SevenNet-0 (machine-learned potential) gives NaAgPdH4 (space group I-4m2, #119) a Debye characteristic temperature from elastic data of 279.4 K. PET-OMat-S (machine-learned potential) gives Ru2Fe4CoNi5 (space group I4mm, #107) a Debye characteristic temperature from elastic data of 458.9 K. PBEsol predicts that TaNbC2 (space group P-6m2) has a Debye characteristic temperature from elastic data of 503.3 K. PET-OMat-S (machine-learned potential) gives Cd4Hg2SeS5 (space group P3m1, #156) a Debye characteristic temperature from elastic data of 193.4 K. SevenNet-0 (machine-learned potential) gives Pd4SeS7 (space group R3) a Debye characteristic temperature from elastic data of 144.0 K. PET-OMAD-S (machine-learned potential) gives ordered In0.5Ga0.25Al0.25P (space group Cm, #8) a Debye characteristic temperature from elastic data of 342.4 K. PBEsol gives HfZr2Si3N8 (space group Pm, #6) a Debye characteristic temperature from elastic data of 396.4 K. PET-MAD-S 1.6 (machine-learned potential) predicts that CaSnTe2 (space group P4/mmm, #123) has a Debye characteristic temperature from elastic data of 223.2 K.